Computed values

At the LAK level, PtCo2NiSi8 in P4/mmm, tetragonal (at 4 GPa) shows a DOS within ~0.4 eV of E_F of 0.193 states/eV per atom.
According to GGA-PBE, GaB5N3Sb3 in P-6m2 has a DOS within ~0.4 eV of E_F of 0.239 states/eV per atom.
At the WC level, Cd2Os2O7 in Fd-3m shows a DOS within ~0.4 eV of E_F of 0.546 states/eV per atom.
At the GGA-PBE level, ZrTaSi4 in Pmma shows a DOS within ~0.4 eV of E_F of 0.389 states/eV per atom.
At the rev-vdW-DF2 level, SiGe5Sb8 in Pm, monoclinic shows a DOS within ~0.4 eV of E_F of 0.362 states/eV per atom.
According to r2SCAN+D3(BJ), Zr3TaS8 in P2/m, monoclinic (remark: doubtful: the average over energy may be far from the value at the Fermi level itself, and can even change the other way) has a DOS within ~0.4 eV of E_F of 0.267 states/eV per atom.
At the GGA-PBE level, MgNiCr4O8 in F-43m, cubic (ε_biax = +3.6% in the (111) plane) (remark: doubtful) shows a DOS within ~0.4 eV of E_F of 0.515 states/eV per atom and a spin polarisation in the vicinity of the Fermi level of 12.09 %.
At the GGA-PBE level, Zr2PbSi3 in C2/m, monoclinic shows a DOS within ~0.4 eV of E_F of 0.337 states/eV per atom.
At the optB86b-vdW level, Mg5Cu2O7 in C2/m, monoclinic shows a DOS within ~0.4 eV of E_F of 0.284 states/eV per atom, a spin polarisation in the vicinity of the Fermi level of -26.18 % and a maximum spin magnetic moment on a single atom of 0.367 μ_B.
According to rev-vdW-DF2, PtSSe in P-3m1, trigonal (P-3m1-ordered, unlike-pair fraction 25%) has a DOS within ~0.4 eV of E_F of 0.192 states/eV per atom.
At the GGA-PBEsol level, W2GeSiO8 in Cmmm, orthorhombic shows a DOS within ~0.4 eV of E_F of 0.129 states/eV per atom.
According to AM05, lacunar spinel Mo4AlS8 in F-43m, cubic (at 4.5 GPa) has a DOS within ~0.4 eV of E_F of 0.509 states/eV per atom.